We ran RPBE//rev-vdW-DF2 on CHCCC* dissociation to CCCC* + H* at the (101̄5) surface of ruthenium and found that its Ea from the adsorbed reactant is 0.79 eV.

When N migration by the interstitial mechanism in RhAl (Pm-3m) is calculated with PBEsol + harmonic transition-state theory on rescaled r2SCAN geometries and vibrations (remark: not checked against measurements; most of the impurity would be trapped at vacancies, so a measured diffusivity would be lower), the log₁₀ D (D in m²/s) at 100 °C is -8.8, the log₁₀ D (D in m²/s) at 400 °C is -7.9, the log₁₀ D (D in m²/s) at 800 °C is -7.5, the activation energy for diffusion from the Arrhenius slope at 400 °C is 0.14 eV and the log10 of the diffusion pre-exponential factor D0 (m²/s) at 400 °C is -6.9.

When interstitial Zr in diamond cubic Si (Fd-3m) (charge 0, spin 1, about C3v symmetry) is calculated with hybrid DFT (HSE06) (remark: the ground state is unsure; not fully relaxed), the total net spin on silicon atoms is 1.42 electrons and the total net spin on zirconium atoms is 0.58 electrons.

When an In atom (bonded to 6 O; 3.49 Å from the defect) at an O vacancy holding one H (charge +1; as H on metal; the missing O was bonded to 1 In, 1 Ga and 2 Zn; nearest metals Ga at 1.9 Å, In at 2.3 Å, Zn at 2.6 Å, Zn at 3.1 Å and In at 3.6 Å) in InGaZnO₄ in the amorphous state is calculated with DFT (r2SCAN) (remark: such values missed their lab check, which had only other elements; a learned potential made the glass; includes a lasting rearrangement of the glass), the ¹¹⁵In quadrupolar coupling constant C_Q is -176 MHz and the electric field gradient asymmetry parameter is 0.33.